Calculated properties

When the aqueous conversion of [ZnI2(H2O)2] (tetrahedral, singlet) to [ZnI2(H2O)3] (trigonal bipyramidal, singlet) (stoichiometry completed with H₂O(l)) is calculated with PBE0-D3(BJ)/SMD//B3LYP-D4 with no outer waters (remark: not checked against measurements), the standard Gibbs energy difference (products − reactants) at 25 °C is 10.3 kJ mol⁻¹.
When the aqueous conversion of [Sn(C6H4O2)(OH)3(H2O)]⁻ (octahedral, singlet, ligand bound by 2 phenolic O) to [Sn(C6H4O2)(OH)3]⁻ (trigonal bipyramidal, singlet, ligand bound by 2 phenolic O) (balanced by liquid water; ligand, in any protonation state: catecholate) is calculated with r2SCAN-D4/SMD//B3LYP-D4 with no outer waters (remark: not checked against measurements), the standard Gibbs energy difference (products − reactants) at 25 °C is 6.5 kJ mol⁻¹.
When the aqueous conversion of [V(C2H4O2)(OH)(H2O)4]²⁺ (octahedral, triplet, ligand bound by 1 carboxyl O, protonated at carboxyl O) to [V(C2H3O2)(H2O)6]²⁺ (capped trigonal prismatic, triplet, ligand bound by 1 carboxyl O) (balanced by liquid water; ligand, in any protonation state: acetate) is calculated with LC-ωPBE-D3(BJ)/SMD//B3LYP-D4 with no outer waters (remark: not checked against measurements), the standard Gibbs energy difference (products − reactants) at 25 °C is 46.9 kJ mol⁻¹.
We ran ωB97M-V/SMD//B3LYP-D4 with 12 explicit outer waters and a learned potential's vibrations on the aqueous conversion of [Hg(C2H4NO2)(OH)] (T-shaped, singlet, ligand bound by 1 amine N and 1 carboxyl O) to [Hg(C2H4NO2)(OH)(H2O)] (seesaw, singlet, ligand bound by 1 amine N and 1 carboxyl O) (balanced by liquid water; ligand, in any protonation state: glycinate) (remark: not checked against measurements; unsure by about 10 kJ/mol) and found that its standard Gibbs energy difference (products − reactants) at 25 °C is 4.0 kJ mol⁻¹.
When the aqueous conversion of [WOF2(OH)2]⁻ (distorted trigonal bipyramidal, doublet) to [WOF2(OH)2(H2O)]⁻ (octahedral, doublet) (stoichiometry completed with H₂O(l)) is calculated with r2SCAN-D4/SMD//B3LYP-D4 with no outer waters (remark: not checked against measurements), the standard Gibbs energy difference (products − reactants) at 25 °C is 2.0 kJ mol⁻¹.
We ran ωB97M-V/SMD//B3LYP-D4 with 12 explicit outer waters and a learned potential's vibrations on the aqueous conversion of [Mn(C3H3O4)(H2O)4]⁺ (octahedral, sextet, ligand bound by 2 carboxyl O, protonated at carboxyl O) to [Mn(C3H3O4)(H2O)5]⁺ (octahedral, sextet, ligand bound by 1 carboxyl O, protonated at carboxyl O) (balanced by liquid water; ligand, in any protonation state: malonate) (remark: not checked against measurements; unsure by about 10 kJ/mol) and found that its standard Gibbs energy difference (products − reactants) at 25 °C is 3.0 kJ mol⁻¹.
When the aqueous conversion of [In(C6H18N4)(H2O)2]³⁺ (distorted octahedral, singlet, ligand bound by 4 amine N) to [In(C6H18N4)(H2O)3]³⁺ (capped trigonal prismatic, singlet, ligand bound by 4 amine N) (balanced by liquid water; ligand, in any protonation state: triethylenetetramine) is calculated with LC-ωPBE-D3(BJ)/SMD//B3LYP-D4 with no outer waters (remark: not checked against measurements), the standard Gibbs energy difference (products − reactants) at 25 °C is 17.0 kJ mol⁻¹.
We ran r2SCAN-D4/SMD//B3LYP-D4 with no outer waters on the aqueous conversion of [CeF4(H2O)3]⁻ (distorted capped trigonal prismatic, doublet) to [CeF4(H2O)2]⁻ (octahedral, doublet) (stoichiometry completed with H₂O(l)) (remark: not checked against measurements; Ce's f orbital was held fixed, which can move it by several kJ/mol) and found that its standard Gibbs energy difference (products − reactants) at 25 °C is -7.5 kJ mol⁻¹.